Calculated properties

Calculations on ScBN2 (I4_1/amd) (P = 5 GPa) with PET-OMAD-S (machine-learned potential) yield a relative enthalpy ΔH vs. the P3m1 polymorph of -81.85 meV per atom.
Calculations on CdMnTe2 (I-42d) (at 1.5 GPa) with PET-OMat-S (machine-learned potential) yield a relative enthalpy ΔH vs. the P3m1 polymorph of -10.30 meV per atom.
With PET-OMat-S (machine-learned potential), we obtain for MoRe (R-3m) (P = 16 GPa) a relative enthalpy ΔH vs. the P3m1 polymorph of -1.49 meV per atom.